Simulation summary

| Compound | Space group | Case | Theory | Remark | Result |
|---|---|---|---|---|---|
| Ca2ScPd3 | - | (101)-oriented film, approximately 10 Å thick, indexed in the ordered unit cell, with Sr on the outermost Ca sites | DFT-HSE06 | - | WF 2.96 eV |
| Be7FeCu8 | Fd-3m | dopants on mutually distant sites | DFT-HSE06 | - | electronic density of states near the Fermi level (within about 0.4 eV) 0.253 states/eV per atom; near-EF spin polarization -14.15 %; cell spin magnetic moment 6.437 Bohr magnetons; maximum local spin moment 3.192 Bohr magnetons |
| Mg3ZnAl3 | P6_3/m | - | PET-MAD-S 1.6 (machine-learned potential) | without LO-TO splitting | highest Γ-point phonon frequency 302 cm-1 |
| Mg6ZnAl | C2/m | neutral Mg vacancy (next to 2 Al, 8 Mg and 2 Zn), 32-atom cell, from the pure elements | DFT-r2SCAN | doubtful | defect formation energy 0.78 eV |